{"formula": "α-quartz silicon dioxide", "case": "Hf at the Si position neighboring H in an interstitial position, charge 0, spin 1/2, about C1 symmetry, nucleus: O with 2 Si at 1.61 to 1.62 Å, 2.33 Å from the atom with the most spin, mean of 2 alike", "xc": "r2SCAN on HSE06 geometries", "remark": "this charge is never the stable one", "e²qQ/h for ¹⁷O [MHz]": -5.09, "local spin population from Voronoi analysis [electrons]": 0.028}